Computed values

With DFT (PBE), we obtain for SrRh2Ge2 (space group I4/mmm) a total magnetic moment per atom of 0.00 μB per atom.
With r2SCAN+rVV10, we obtain for the (0001) surface of InGeSbO6 (space group P312) a VBM depth below vacuum of 7.75 eV.